Simulation summary

Within r²SCAN with HSE06 band edges, a C interstitial defect in GaP (remark: a lower state may be missing; a charge may not be stable) is found to have a lower end of the stable charge-state range of -2 e.